Calculated properties

formula; case; theory; remark; net Rh gain per ALD cycle at a substrate temperature of 100 °C [atoms/nm²]; net Rh gain per ALD cycle at a substrate temperature of 200 °C [atoms/nm²]
thermally activated ALD of rhodium on Rh(111) with [RhCp(η4-butadiene)] in the first half-cycle and H2O in the second; doses: 10 Pa for 2 s then 100 Pa for 10 s, with 5 s purges; a mean-field microkinetic model on r2SCAN+rVV10//rev-vdW-DF2 (worse than guessing on published processes); "this model missed its lab check; the precursor already loosens a ligand as it lands; the model has no sink for the precursor's carbon, so any that stays limits growth; the slab's lower magnetic state isn't used; no growth of Rh, with solid C favoured; that may be false, as this functional puts deposition too far uphill"; 0.00; 0.00